{"formula": "Ga2ScAlP4", "sg": "I212121, #24", "xc": "PBEsol", "mixing energy relative to GaAlP2 and GaScP2 in the P-4m2 structure [meV per atom]": 26.80}